Compound & Symmetry & Case & Theory & Remark & Result \\
\hline
bare (110) face of tungsten & - & reaction WCl5 → WCl4* + Cl* at a full inhibitor layer of acetic acid (bound by AcOH → C2H3O2* + ½ H2; 7.4 per nm²), 1.48 nm² cell & rev-vdW-DF2//r2SCAN+rVV10 & not checked against measurements; from a constrained structure, not a true saddle & transition-state energy (relative to the separated reactants) 4.30 eV \\
Br loss from SiBrI₂* to give SiI₂* and Br* on the Si-terminated (101̄1) facet of hexagonal-phase MoSi₂ & - & - & r2SCAN+rVV10//rev-vdW-DF2 & the same calculation in rev-vdW-DF2 missed its lab check; the surface itself rearranges & activation barrier from the adsorbed reactant 0.38 eV \\
the reactant complex of the gas-phase ligand exchange SiH2Cl2 + Al(C2H5)3 → SiHCl2CH2CH3 + AlH(C2H5)2 & - & singlet & ωB97X-D3(BJ) & - & entropy at 298 K and 1 bar relative to the separated reactants -164.5 J/(mol K); Cl-Al distance (additional bond between the two reactants) 2.65 Å; Cl-Al Mayer bond order (additional bond between the two reactants) 0.24; total Hirshfeld charge on the first reactant's atoms 0.19 e \\
SiH3(NMe2) adsorbed on Si0.5Ge0.5(100), with OH on each dimer's Si and H on its Ge, on alternate sides of the row & - & coverage 0.82 per nm², intact & r2SCAN+rVV10 & not checked against measurements; one random arrangement of the alloy & adsorption energy (negative if bound) -0.69 eV \\
an isolated pair of neutral Tc and Os atoms & - & lowest electronic state found & scalar-relativistic r2SCAN & - & highest occupied orbital energy (0.35 Å apart) -3.52 eV; highest occupied orbital energy (0.4 Å apart) -3.32 eV; highest occupied orbital energy (0.45 Å apart) -3.70 eV; highest occupied orbital energy (0.5 Å apart) -3.64 eV; highest occupied orbital energy (0.6 Å apart) -2.60 eV; highest occupied orbital energy (0.7 Å apart) -4.11 eV \\
Co(Me-amd)2 adsorbed on Si-terminated CoSi2(111) & - & Me-amd: N,N'-dimethylacetamidinate & rev-vdW-DF2 & this method missed its lab check & adsorption energy (negative if bound) -4.10 eV; formation energy (against Co(s), CH4(g), NH3(g) and H2(g)) 6.54 eV \\
CH₂CHI on the (111) surface of iridium & - & - & detailed balance with unit sticking on rev-vdW-DF2 & this method missed its lab check on binding energies; some starts fell apart, so it may be short-lived & log10 of the desorption rate constant in s⁻¹ (200 °C) -1.5; log10 of the desorption rate constant in s⁻¹ (300 °C) 1.8; log10 of the desorption rate constant in s⁻¹ (400 °C) 4.1 \\
the midpoint of the slip by 1/2[1-11] on (110) in a random bcc Mo0.833Re0.167 alloy & - & without segregation & RPBE on r2SCAN geometries & not checked against measurements & generalized stacking fault energy 1192 mJ/m² \\
bare Co(0001) & - & reaction CoCp2 → C10H9Co* + H* (by C-H scission; CoCp2 = bis(cyclopentadienyl)cobalt), 0.84 nm² cell & rev-vdW-DF2//r2SCAN+rVV10 & r2SCAN+rVV10 missed its lab check on barriers & transition-state energy (relative to the separated reactants) -1.05 eV \\
H at an interstitial site in amorphous In-Zn oxide (In:Zn = 1:2 at. ratio) & - & 156-atom sample no. 5 & HSE06 (relaxed in HSE06) + transition-state theory with r2SCAN prefactors & a learned potential made the glass; the activation energy is too high, to judge by measurements & log10 of the defect's diffusivity in cm²/s (charge +1, at 100 °C) -18.2; log10 of the defect's diffusivity in cm²/s (charge +1, at 200 °C) -14.5; log10 of the defect's diffusivity in cm²/s (charge +1, at 300 °C) -12.0; log10 of the defect's diffusivity in cm²/s (charge +1, at 400 °C) -10.3 \\
InGaZnO₄ in the amorphous phase & - & O atom (bonded to 2 In and 2 Ga; 3.27 Å from the defect) at an O vacancy (charge 0; the missing O was bonded to 1 In, 1 Ga and 2 Zn; nearest metals Ga at 1.5 Å, Zn at 1.7 Å, In at 2.3 Å, Zn at 2.6 Å and Zn at 3.3 Å) & r2SCAN & such values missed their lab check; a learned potential made the glass & quadrupole coupling C_Q of ¹⁷O 3.50 MHz; field-gradient asymmetry η 0.08 \\
amorphous porous organosilicate (SiCOH) with a 2:3 molar ratio of methyl groups to silicon (Si₂₇C₁₈O₄₅H₅₄ structural model) & - & reaction Si-O + HBr → Si-Br + H-O of one molecule with one Si-O bond, at one 1.61 Å bond picked as typical, with the attacked Si bonded to 4 O, and the leaving O to 2 Si at an angle of 143° to the bond & rev-vdW-DF2 on r2SCAN+rVV10 geometries & not checked against measurements; the glass is a bond-switching model & energy of the molecule beside the bond before it reacts (relative to the free gas and the empty glass) -0.38 eV \\
rutile TiO2 with 1 Zr for Ti in 8 formula units & - & (110) film clamped to the lattice of RuO2, space group C2, the ideal rutile cell's axes a ≤ b, single domain at 0 K and fixed strain & LDA & the same calculation in r2SCAN+rVV10 missed its lab check; functionals give different space groups; for one orientation of the dopants; the cell is polar, so this may be a frozen ferroelectric's response; undoped rutile TiO2 comes out much too soft & lowest principal static permittivity 179; middle principal static permittivity 202; highest principal static permittivity 560 \\
monoclinic HfO₂ & - & P-for-Hf substitution, net spin 1 μB at charge 0 and 0 μB at charge -1 & HSE06 + one-dimensional multiphonon theory & one charge is never the lowest (negative U); such values missed their lab check badly, and real capture can be far faster & direct multiphonon capture cross-section at 300 K (electron capture at charge 0) 1.1e-19 cm²; direct multiphonon capture cross-section at 150 K (electron capture at charge 0) 2.2e-20 cm²; direct multiphonon capture cross-section at 450 K (electron capture at charge 0) 7.2e-19 cm²; direct multiphonon capture coefficient at 300 K (electron capture at charge 0) 1.1e-12 cm³/s; activation energy of the capture cross-section near 300 K (electron capture at charge 0) 0.10 eV \\
tetragonal-phase (P4mm) PbTiO₃(001) with SrO-terminated SrRuO₃(001) top and bottom contacts shorted together & - & 13 cation planes thick, ending in TiO2, cubic perovskite SrRuO3 strained to fit the film, abrupt single-domain model, polarity named as it started & r2SCAN+rVV10 & not checked against measurements & mean out-of-plane polar cation-anion offset in the bulk 0.41 Å \\
amorphous indium zinc oxide with an atomic In:Zn ratio of 1:3 & - & O atom (bonded to 1 In and 3 Zn at 1.99 to 2.38 Å), defect-free, quenched sample 2 & LAK on r2SCAN geometries & such values missed their lab check; a learned potential made the glass & quadrupole coupling C_Q of ¹⁷O 1.59 MHz \\
2×1-reconstructed (100) face of silicon with one hydrogen atom chemisorbed on every dimer atom & - & band of the Si-H stretch of SiH bonded to three Si (2 modes per cell) at the reacting site after the step Si-H* + Hf(NEtMe)4 → Si-Hf(NEtMe)3* + HNEtMe, 1.2 nm² cell & rev-vdW-DF2 & not checked against measurements; the product may have lower forms & infrared intensity (per cell, field normal to the surface) 28 km/mol \\
gas-phase reaction Ru(CH2CHCH2)2(cod) → Ru(CH2CHCH2)2 + cod & - & cod: 1,5-cyclooctadiene & a collision-limit estimate on ωB97M(2)//PBE0-D3(BJ) with Lindemann falloff & not checked against measurements; far from the other functionals; a ground state's spin is unsure & log10 of an upper bound on the rate constant in s⁻¹ (300 °C, in 100 Pa of N2) -3.5 \\
freestanding (001)-oriented Hf₀.₅Zr₀.₅O₂ thin film 6 cation layers thick, cut from the ferroelectric orthorhombic Pca2_1 phase & - & polar axis c, Hf and Zr in alternate planes, at -3% biaxial strain, with 1 × (OH⁻ added on the positive face and H⁺ added on the negative face) per 25 Å² cell & r2SCAN+rVV10 & not checked against measurements & mean bond length of O bound to 2 cations (at the polarization's negative face) 1.99 Å; mean Bader charge of O bound to 2 cations (at the polarization's negative face) -1.24 e; mean bond length of O bound to 3 cations (at the polarization's negative face) 2.15 Å; mean Bader charge of O bound to 3 cations (at the polarization's negative face) -1.35 e; mean bond length of OH bound to 2 cations (at the polarization's negative face) 2.16 Å; mean Bader charge of OH bound to 2 cations (at the polarization's negative face) -0.68 e \\
the gas-phase reaction WBr4 → WBr3 + Br & - & - & a collision-limit estimate on r2SCAN-D4//PBE0-D3(BJ) with Lindemann falloff & not checked against measurements & log10 of an upper bound on the rate constant in s⁻¹ (300 °C, in 100 Pa of N2) -13.7 \\
intermediate of the gas-phase reaction Si(CH3)2(N(CH3)2)2 + Si(NH2)4 → Si(CH3)2(NH2)(N(CH3)2) + Si(NH2)3(N(CH3)2) & - & singlet, with both the old and the new bonds; second reactant: a molecular model of an amino group; surface modeled: silicon nitride & PBE0-D3(BJ)//ωB97X-D3(BJ) & not checked against measurements & enthalpy at 298 K relative to the separated reactants 99.8 kJ/mol \\
amorphous Si₃N₄ film surface with NH₂ and NH site densities of 4.3 and 4.3 nm⁻², respectively & - & reaction [C3H6Cl2Si]H* + RuO4 → [C3H6Cl2Si]ORuO2(OH)* at a full inhibitor layer of trichloro(propyl)silane (bound by Si(nPr)Cl3 + H* → SiC3H7Cl2* + HCl; 2.6 per nm²), 1.16 nm² cell, gas at 10 Pa & transition-state theory on optB88-vdW//r2SCAN+rVV10 & not checked against measurements; its edge-sharing tetrahedra may be unusually reactive; one patch of a glass that a learned potential made; the slab has a lower form; with estimated vibrations & Arrhenius activation energy of the reaction from the adsorbed state (250 °C) 1.08 eV; log10 of the rate constant of the reaction from the adsorbed state in s⁻¹ (250 °C) 1.8; log10 of the reverse rate constant in s⁻¹ (250 °C) -0.5; log10 of the reaction probability per collision (250 °C) -9.7 \\
SiC & P6₃mc & 4H polytype, in tension along [0001], other stresses relaxed & r2SCAN & - & transverse strain (along [2-1-10], at 15% tensile strain) -0.4 %; transverse strain (along [2-1-10], at 16.2% tensile strain) -0.4 %; transverse strain (along [2-1-10], at 17.5% tensile strain) -0.3 % \\
a free-standing (100) film of 6 cation layers cut from monoclinic (P21/c) ZrO2 & - & with 4 H2O taken up on each face per 28 Å² cell & HSE06 on r2SCAN+rVV10 geometries & not checked against measurements; some molecules are loosely bound and turn easily; sensitive to the arrangement of H; the k-mesh can miss a band edge & electron affinity (from the bulk band edge, face with the higher vacuum level) 3.36 eV; electron affinity (from the bulk band edge, face with the lower vacuum level) 3.27 eV \\